crystal	space group	case	theory	result	observed
HfTa2C2Si	P-3m1	-	DFT-r2SCAN	lattice parameter a 3.170 Å; lattice constant c 9.300 Å; density ρ 12.16 g/cm3; average nearest-neighbor distance 2.291 Å; minimum distance from Ta to its nearest neighbors 2.165 Å; longest Ta–X distance (X = first-shell neighbor) 2.165 Å	-
C15 CaPt2	-	-	DFT-PBE	lattice parameter a 7.710 Å; density ρ 12.47 g/cm3; average nearest-neighbor distance 2.883 Å	a = 7.629 Å (C15 Cu2Mg type)
Ho2Pr2Co2As5	P-3m1	-	DFT-PBE	lattice parameter a 4.066 Å; lattice constant c 17.09 Å	-
AlB5N6	#146	under 6 GPa pressure	DFT-PBEsol	lattice parameter a 4.566 Å; lattice constant c 12.89 Å; density ρ 3.532 g/cm3; average nearest-neighbor distance 1.582 Å; minimum distance from B to its nearest neighbors 1.532 Å; longest B–X distance (X = first-shell neighbor) 1.664 Å	-